Computed values

r²SCAN+rVV10 gives a free-standing β-Ga2O3 (010) slab (C2/m phase) with 10 cation layers (indexed on a 12.2 × 3.0 × 5.8 Å cell, with 2 × (3 O replaced by 2 N) on each face per 69 Å² cell) (remark: not checked against measurements; it may have no barrier to the lower form; only metastable) a mean cation Bader charge in cation layer 1 (counted from the face with the higher vacuum level) of 1.70 e, a mean cation Bader charge in cation layer 2 (counted from the face with the higher vacuum level) of 1.80 e, a mean cation Bader charge in cation layer 3 (counted from the face with the higher vacuum level) of 1.90 e, a mean cation Bader charge in cation layer 4 (counted from the face with the higher vacuum level) of 1.96 e, a mean cation Bader charge in cation layer 5 (counted from the face with the higher vacuum level) of 1.96 e and a mean cation Bader charge in cation layer 6 (counted from the face with the higher vacuum level) of 1.96 e.